Computed values

compound  case  theory  remark  result
bare (001) surface of the monoclinic polymorph of HfO<sub>2</sub>  ordered monolayer of the carboxylic acid C11H5F17O2 (R-COOH → RCOO* + H*, R = 1H,1H,2H,2H-perfluorodecyl, H* on a surface anion)  r2SCAN+rVV10 on rev-vdW-DF2 geometries  not checked against measurements; a small difference, which magnifies errors; at one density or more, includes a rearrangement of the surface  reaction energy per added molecule (on going from 1.90 to 2.53 per nm², negative if favourable) -3.3 eV; reaction energy per added molecule (on going from 2.53 to 3.79 per nm², negative if favourable) -3.0 eV
bare W(110)  inhibitor layer of dichlorodimethylsilane (bound by SiMe2Cl2 → SiC2H6* + 2 Cl*), 1.48 nm² cell  rev-vdW-DF2//r2SCAN+rVV10  r2SCAN+rVV10 missed its lab check on layers' densities and losses; its electronic state is in doubt  reaction energy per added molecule (from 0 to 0.7 per nm²) -3.16 eV; reaction energy per added molecule (from 0.7 to 1.3 per nm²) -3.26 eV; reaction energy per added molecule (from 1.3 to 2 per nm²) -2.86 eV; reaction energy per added molecule (from 2 to 2.7 per nm²) -0.52 eV